formula & space group & system & method & remark & result \\
\hline
tetragonal La$_3$Si$_6$N$_{11}$ & P4bm & valence-band holes & HSE06 + spin-orbit coupling & - & thermopower at 900 K for a doping level of 1e+18 cm⁻³ 675 uV/K; thermopower at 900 K for a doping level of 1e+19 cm⁻³ 477 uV/K; thermopower at 900 K for a doping level of 1e+20 cm⁻³ 280 uV/K; thermopower at 900 K for a doping level of 1e+21 cm⁻³ 98 uV/K \\
tetragonal Ba$_2$Cu$_2$TeSF$_2$ & P4mm & valence-band holes & HSE06 + spin-orbit coupling & - & thermopower at 900 K for a doping level of 1e+18 cm⁻³ 654 uV/K; thermopower at 900 K for a doping level of 1e+19 cm⁻³ 456 uV/K; thermopower at 900 K for a doping level of 1e+20 cm⁻³ 265 uV/K; thermopower at 900 K for a doping level of 1e+21 cm⁻³ 118 uV/K \\
tetragonal Ba$_2$SeO$_5$ & I4mm & n-type carriers & HSE06 + spin-orbit coupling & - & thermopower at 900 K for a doping level of 1e+18 cm⁻³ -582 uV/K; thermopower at 900 K for a doping level of 1e+19 cm⁻³ -385 uV/K; thermopower at 900 K for a doping level of 1e+20 cm⁻³ -198 uV/K; thermopower at 900 K for a doping level of 1e+21 cm⁻³ -65 uV/K \\
tetragonal CdZnSe$_2$ & P-4m2 & n-type carriers & HSE06 + spin-orbit coupling & - & thermopower at 900 K for a doping level of 1e+18 cm⁻³ -375 uV/K; thermopower at 900 K for a doping level of 1e+19 cm⁻³ -189 uV/K; thermopower at 900 K for a doping level of 1e+20 cm⁻³ -64 uV/K \\
cubic Cs$_3$Bi & Fm-3m & valence-band holes & r²SCAN + spin-orbit coupling & The undoped crystal's own electrons and holes change the coefficient by 10 μV/K or more up to 10¹⁸ per cm³ at 600 K and up to 10¹⁹ at 900 K, and the second set's often at heavier doping and lower temperature too. Those values, of which some even have their sign reversed, hang on the gap, and on giving electrons and holes the same relaxation time. r2SCAN usually makes a gap too narrow. HSE06 gives these bands a gap of 0.54 eV & thermopower at 900 K for a doping level of 1e+18 cm⁻³ -131 uV/K; thermopower at 900 K for a doping level of 1e+19 cm⁻³ 406 uV/K; thermopower at 900 K for a doping level of 1e+20 cm⁻³ 302 uV/K; thermopower at 900 K for a doping level of 1e+21 cm⁻³ 121 uV/K \\
trigonal In$_2$TeO$_6$ & P321 & valence-band holes & r²SCAN + spin-orbit coupling & The holes are so heavy that they may hop rather than move in bands, which the calculation assumes & thermopower at 900 K for a doping level of 1e+18 cm⁻³ 871 uV/K; thermopower at 900 K for a doping level of 1e+19 cm⁻³ 672 uV/K; thermopower at 900 K for a doping level of 1e+20 cm⁻³ 474 uV/K; thermopower at 900 K for a doping level of 1e+21 cm⁻³ 275 uV/K \\
Cs2S & Pnma & holes & r²SCAN + spin-orbit coupling & - & thermopower at 900 K for a doping level of 1e+18 cm⁻³ 813 uV/K; thermopower at 900 K for a doping level of 1e+19 cm⁻³ 615 uV/K; thermopower at 900 K for a doping level of 1e+20 cm⁻³ 417 uV/K; thermopower at 900 K for a doping level of 1e+21 cm⁻³ 221 uV/K \\
tetragonal BeAl$_2$SiN$_4$ & I-42m & valence-band holes & HSE06 + spin-orbit coupling & - & thermopower at 900 K for a doping level of 1e+18 cm⁻³ 859 uV/K; thermopower at 900 K for a doping level of 1e+19 cm⁻³ 660 uV/K; thermopower at 900 K for a doping level of 1e+20 cm⁻³ 462 uV/K; thermopower at 900 K for a doping level of 1e+21 cm⁻³ 266 uV/K \\
orthorhombic Ag$_2$ZnSnTe$_2$S$_2$ & Fmm2 & n-type carriers & r²SCAN + spin-orbit coupling & The undoped crystal's own electrons and holes change the coefficient by 10 μV/K or more up to 10¹⁹ per cm³ at 300 K, up to 10²⁰ at 600 K and up to 10²⁰ at 900 K, and the second set's often at heavier doping and lower temperature too. Those values, of which some even have their sign reversed, hang on the overlap, and on giving electrons and holes the same relaxation time. r2SCAN can close a real gap. HSE06 gives these bands a gap of 0.24 eV & thermopower at 900 K for a doping level of 1e+18 cm⁻³ 7 uV/K; thermopower at 900 K for a doping level of 1e+19 cm⁻³ -1 uV/K; thermopower at 900 K for a doping level of 1e+20 cm⁻³ -63 uV/K; thermopower at 900 K for a doping level of 1e+21 cm⁻³ -79 uV/K \\
monoclinic KYSiS$_4$ & P2$_1$ & valence-band holes & r²SCAN + spin-orbit coupling & - & thermopower at 900 K for a doping level of 1e+18 cm⁻³ 778 uV/K; thermopower at 900 K for a doping level of 1e+19 cm⁻³ 579 uV/K; thermopower at 900 K for a doping level of 1e+20 cm⁻³ 382 uV/K; thermopower at 900 K for a doping level of 1e+21 cm⁻³ 188 uV/K \\
SrCaZnP2 & Cmc21 & electrons & HSE06 + spin-orbit coupling & - & thermopower at 900 K for a doping level of 1e+18 cm⁻³ -558 uV/K; thermopower at 900 K for a doping level of 1e+19 cm⁻³ -405 uV/K; thermopower at 900 K for a doping level of 1e+20 cm⁻³ -208 uV/K; thermopower at 900 K for a doping level of 1e+21 cm⁻³ -52 uV/K \\
trigonal Bi$_2$In$_2$Se$_5$ & P-3m1 & valence-band holes & HSE06 + spin-orbit coupling & - & thermopower at 900 K for a doping level of 1e+18 cm⁻³ 8 uV/K; thermopower at 900 K for a doping level of 1e+19 cm⁻³ 9 uV/K; thermopower at 900 K for a doping level of 1e+20 cm⁻³ 12 uV/K; thermopower at 900 K for a doping level of 1e+21 cm⁻³ 26 uV/K \\
orthorhombic BaPd & Cmcm & valence-band holes & r²SCAN + spin-orbit coupling & The undoped crystal's own electrons and holes change the coefficient by 10 μV/K or more up to 10²⁰ per cm³ at 300 K, up to 10²¹ at 600 K and up to 10²¹ at 900 K, and the second set's often at heavier doping and lower temperature too. Those values hang on the overlap, and on giving electrons and holes the same relaxation time & thermopower at 900 K for a doping level of 1e+18 cm⁻³ 6 uV/K; thermopower at 900 K for a doping level of 1e+19 cm⁻³ 7 uV/K; thermopower at 900 K for a doping level of 1e+20 cm⁻³ 17 uV/K; thermopower at 900 K for a doping level of 1e+21 cm⁻³ 60 uV/K \\
AlSiCN & P3m1 & electrons & r²SCAN + spin-orbit coupling & - & thermopower at 900 K for a doping level of 1e+18 cm⁻³ -718 uV/K; thermopower at 900 K for a doping level of 1e+19 cm⁻³ -520 uV/K; thermopower at 900 K for a doping level of 1e+20 cm⁻³ -324 uV/K; thermopower at 900 K for a doping level of 1e+21 cm⁻³ -145 uV/K \\
cubic Sr$_6$ZrO$_8$ & Fm-3m & valence-band holes & r²SCAN + spin-orbit coupling & - & thermopower at 900 K for a doping level of 1e+18 cm⁻³ 890 uV/K; thermopower at 900 K for a doping level of 1e+19 cm⁻³ 692 uV/K; thermopower at 900 K for a doping level of 1e+20 cm⁻³ 494 uV/K; thermopower at 900 K for a doping level of 1e+21 cm⁻³ 297 uV/K \\
triclinic Na$_2$HPO$_4$·H$_2$O & P-1 & valence-band holes & r²SCAN + spin-orbit coupling & The holes are so heavy that they may hop rather than move in bands, which the calculation assumes & thermopower at 900 K for a doping level of 1e+18 cm⁻³ 868 uV/K; thermopower at 900 K for a doping level of 1e+19 cm⁻³ 670 uV/K; thermopower at 900 K for a doping level of 1e+20 cm⁻³ 471 uV/K; thermopower at 900 K for a doping level of 1e+21 cm⁻³ 272 uV/K \\
tetragonal HgCdTe$_2$ & P-4m2 & valence-band holes & r²SCAN + spin-orbit coupling & The undoped crystal's own electrons and holes change the coefficient by 10 μV/K or more up to 10¹⁸ per cm³ at 300 K, up to 10¹⁹ at 600 K and up to 10¹⁹ at 900 K, and the second set's often at heavier doping and lower temperature too. Those values, of which some even have their sign reversed, hang on the gap, and on giving electrons and holes the same relaxation time. r2SCAN usually makes a gap too narrow. HSE06 gives these bands a gap of 0.45 eV & thermopower at 900 K for a doping level of 1e+18 cm⁻³ -67 uV/K; thermopower at 900 K for a doping level of 1e+19 cm⁻³ 80 uV/K; thermopower at 900 K for a doping level of 1e+20 cm⁻³ 208 uV/K; thermopower at 900 K for a doping level of 1e+21 cm⁻³ 87 uV/K \\
monoclinic GaAl$_2$N$_3$ & Cm & valence-band holes & r²SCAN + spin-orbit coupling & - & thermopower at 900 K for a doping level of 1e+18 cm⁻³ 803 uV/K; thermopower at 900 K for a doping level of 1e+19 cm⁻³ 605 uV/K; thermopower at 900 K for a doping level of 1e+20 cm⁻³ 407 uV/K; thermopower at 900 K for a doping level of 1e+21 cm⁻³ 214 uV/K \\
hexagonal YbZnPb & P6$_3$mc & valence-band holes & r²SCAN + spin-orbit coupling & The undoped crystal's own electrons and holes change the coefficient by 10 μV/K or more up to 10²¹ per cm³ at 300 K, up to 10²¹ at 600 K and up to 10²¹ at 900 K, and the second set's often at heavier doping and lower temperature too. Those values, of which some even have their sign reversed, hang on the overlap, and on giving electrons and holes the same relaxation time. r2SCAN can close a real gap & thermopower at 900 K for a doping level of 1e+18 cm⁻³ -69 uV/K; thermopower at 900 K for a doping level of 1e+19 cm⁻³ -69 uV/K; thermopower at 900 K for a doping level of 1e+20 cm⁻³ -70 uV/K; thermopower at 900 K for a doping level of 1e+21 cm⁻³ -75 uV/K \\
Ba5B4O10F2 & C2/c & holes & r²SCAN + spin-orbit coupling & The holes are so heavy that they may hop rather than move in bands, which the calculation assumes & thermopower at 900 K for a doping level of 1e+18 cm⁻³ 774 uV/K; thermopower at 900 K for a doping level of 1e+19 cm⁻³ 576 uV/K; thermopower at 900 K for a doping level of 1e+20 cm⁻³ 377 uV/K; thermopower at 900 K for a doping level of 1e+21 cm⁻³ 179 uV/K \\
chalcopyrite-type LiPN$_2$ & - & n-type carriers & HSE06 + spin-orbit coupling & - & thermopower at 900 K for a doping level of 1e+18 cm⁻³ -529 uV/K; thermopower at 900 K for a doping level of 1e+19 cm⁻³ -332 uV/K; thermopower at 900 K for a doping level of 1e+20 cm⁻³ -151 uV/K \\
triclinic CaBi$_2$F$_{12}$ & P-1 & n-type carriers & r²SCAN + spin-orbit coupling & - & thermopower at 900 K for a doping level of 1e+18 cm⁻³ -654 uV/K; thermopower at 900 K for a doping level of 1e+19 cm⁻³ -456 uV/K; thermopower at 900 K for a doping level of 1e+20 cm⁻³ -261 uV/K; thermopower at 900 K for a doping level of 1e+21 cm⁻³ -86 uV/K \\
monoclinic BaPt(PO$_4$)$_2$ & C2/m & valence-band holes & HSE06 + spin-orbit coupling & - & thermopower at 900 K for a doping level of 1e+18 cm⁻³ 773 uV/K; thermopower at 900 K for a doping level of 1e+19 cm⁻³ 575 uV/K; thermopower at 900 K for a doping level of 1e+20 cm⁻³ 377 uV/K; thermopower at 900 K for a doping level of 1e+21 cm⁻³ 179 uV/K \\
Y4O4S3 & Amm2 & holes & HSE06 + spin-orbit coupling & - & thermopower at 900 K for a doping level of 1e+18 cm⁻³ 668 uV/K; thermopower at 900 K for a doping level of 1e+19 cm⁻³ 470 uV/K; thermopower at 900 K for a doping level of 1e+20 cm⁻³ 277 uV/K; thermopower at 900 K for a doping level of 1e+21 cm⁻³ 115 uV/K \\
monoclinic C$_2$H$_3$CuN$_4$ & P2$_1$/c & n-type carriers & HSE06 + spin-orbit coupling & - & thermopower at 900 K for a doping level of 1e+18 cm⁻³ -719 uV/K; thermopower at 900 K for a doping level of 1e+19 cm⁻³ -521 uV/K; thermopower at 900 K for a doping level of 1e+20 cm⁻³ -324 uV/K; thermopower at 900 K for a doping level of 1e+21 cm⁻³ -133 uV/K \\
tetragonal Cd$_2$GeSiAs$_4$ & I-4 & valence-band holes & HSE06 + spin-orbit coupling & - & thermopower at 900 K for a doping level of 1e+18 cm⁻³ 615 uV/K; thermopower at 900 K for a doping level of 1e+19 cm⁻³ 423 uV/K; thermopower at 900 K for a doping level of 1e+20 cm⁻³ 246 uV/K; thermopower at 900 K for a doping level of 1e+21 cm⁻³ 112 uV/K \\
monoclinic Be$_2$Ge$_2$AsP$_3$ & C2 & valence-band holes & r²SCAN + spin-orbit coupling & The undoped crystal's own electrons and holes change the coefficient by 10 μV/K or more up to 10¹⁸ per cm³ at 900 K, and the second set's often at heavier doping and lower temperature too. Those values hang on the gap, and on giving electrons and holes the same relaxation time. r2SCAN usually makes a gap too narrow. HSE06 gives these bands a gap of 1.44 eV & thermopower at 900 K for a doping level of 1e+18 cm⁻³ 623 uV/K; thermopower at 900 K for a doping level of 1e+19 cm⁻³ 451 uV/K; thermopower at 900 K for a doping level of 1e+20 cm⁻³ 263 uV/K; thermopower at 900 K for a doping level of 1e+21 cm⁻³ 106 uV/K \\
Au2S & Pn-3m & holes & r²SCAN + spin-orbit coupling & - & thermopower at 900 K for a doping level of 1e+18 cm⁻³ 644 uV/K; thermopower at 900 K for a doping level of 1e+19 cm⁻³ 447 uV/K; thermopower at 900 K for a doping level of 1e+20 cm⁻³ 264 uV/K; thermopower at 900 K for a doping level of 1e+21 cm⁻³ 136 uV/K \\
layered CoLiO2 & - & p-type carriers & HSE06 + spin-orbit coupling & - & thermopower at 900 K for a doping level of 1e+18 cm⁻³ 878 uV/K; thermopower at 900 K for a doping level of 1e+19 cm⁻³ 680 uV/K; thermopower at 900 K for a doping level of 1e+20 cm⁻³ 481 uV/K; thermopower at 900 K for a doping level of 1e+21 cm⁻³ 283 uV/K \\
ThCl4 & I41/a & holes & HSE06 + spin-orbit coupling & - & thermopower at 900 K for a doping level of 1e+18 cm⁻³ 676 uV/K; thermopower at 900 K for a doping level of 1e+19 cm⁻³ 478 uV/K; thermopower at 900 K for a doping level of 1e+20 cm⁻³ 287 uV/K; thermopower at 900 K for a doping level of 1e+21 cm⁻³ 133 uV/K \\
monoclinic Zn$_3$(AsO$_4$)$_2$ & P2$_1$/c & valence-band holes & HSE06 + spin-orbit coupling & - & thermopower at 900 K for a doping level of 1e+18 cm⁻³ 770 uV/K; thermopower at 900 K for a doping level of 1e+19 cm⁻³ 572 uV/K; thermopower at 900 K for a doping level of 1e+20 cm⁻³ 374 uV/K; thermopower at 900 K for a doping level of 1e+21 cm⁻³ 184 uV/K \\
monoclinic Ru$_2$As$_3$P & Pm & n-type carriers & HSE06 + spin-orbit coupling & - & thermopower at 900 K for a doping level of 1e+18 cm⁻³ -330 uV/K; thermopower at 900 K for a doping level of 1e+19 cm⁻³ -452 uV/K; thermopower at 900 K for a doping level of 1e+20 cm⁻³ -264 uV/K; thermopower at 900 K for a doping level of 1e+21 cm⁻³ -113 uV/K \\